Simulation summary

Task: estimate the DFT-r2SCAN result for IrP2Si3 (space group P1, triclinic).
Answer: elastic constant (C45) -12.7 GPa, elastic constant (C46) -20.6 GPa and elastic constant (C56) 1.2 GPa

Q: What does r²SCAN+rVV10 give for Nb7S12 (space group C2/m)?
A: The elastic constant (C46) is -0.1 GPa.

Q: What does r²SCAN+rVV10 give for C2H8Br3CdN (space group P21/c, monoclinic)?
A: The elastic constant (C11) is 16.7 GPa, the elastic constant (C12) is 10.7 GPa, the elastic constant (C13) is 13.5 GPa, the elastic constant (C22) is 17.1 GPa, the elastic constant (C23) is 10.7 GPa and the elastic constant (C33) is 40.9 GPa.

Q: What does r²SCAN+rVV10 give for C14H9Cu2N5S2 (space group P-1, triclinic)?
A: The elastic constant (C24) is -4.1 GPa, the elastic constant (C25) is 0.1 GPa, the elastic constant (C26) is -4.5 GPa, the elastic constant (C34) is -5.7 GPa, the elastic constant (C35) is -7.3 GPa and the elastic constant (C36) is 5.3 GPa.